Simulation summary

When an MFM capacitor at 0 V (ferroelectric: tetragonal P4mm PbTiO3 (001), both electrodes: Pt (001)) (17 cation planes thick, ending in PbO, fcc Pt strained to fit the film, abrupt single-domain model, with Sr in place of all the outermost cations at its top interface, polarized toward the top interface) is calculated with r2SCAN+rVV10 (remark: not checked against measurements; carriers spilled into the film in r2SCAN+rVV10, so barriers and fields reflect a pinned band edge, not the interface), the top-interface CBO shift from the stoichiometric-interface value is -1.21 eV. We ran rev-vdW-DF2 on O3* → O2* + O* on ethylbenzene-precovered Ru(0001) (1.3 molecules/nm²) (1.59 nm² cell, PhEt: ethylbenzene) (remark: this method missed its lab check on clean surfaces' barriers; no saddle, as the path falls straight to the products; a reactant or product has no intact minimum) and found that its apparent barrier along the proposed path, referenced to the gas-phase reactant is -3.52 eV. When interstitial Cr in α-Al2O3 (R-3c) is calculated with G₀W₀@r2SCAN + r2SCAN relaxation energies (remark: a lower state may be missing; less sure for a partly filled d or f shell; the host's gap may be too narrow; not converged with the cell's size; not checked against measurements), the transition level ε(0/+) measured from the VBM is 7.92 eV. We ran DFT-r2SCAN on an O atom (bonded to 1 In, 1 Ga and 2 Zn at 1.85 to 2.41 Å) in amorphous InGaZnO4 (cooled at 270 K/ps) (defect-free, quenched sample 8) (remark: such values missed their lab check; a learned potential made the glass) and found that its C_Q(¹⁷O) is -2.47 MHz and its quadrupolar asymmetry parameter ηQ is 0.07.